Within hybrid DFT (HSE06), orthorhombic PtNiB2 (space group Pmn21) is found to have a formation energy of -0.11 eV/atom.